Simulation summary

Q: What does PBEsol give for trigonal ordered In$_{0.5}$Ga$_{0.5}$P$_{0.5}$Sb$_{0.5}$ (P3m1, #156) (biaxial ε$_{∥}$ = -1.2%, (0001) plane)?
A: The energy relative to the unstrained cell is 3.388 meV/atom and the mean in-plane stress, positive in tension is -1.658 GPa.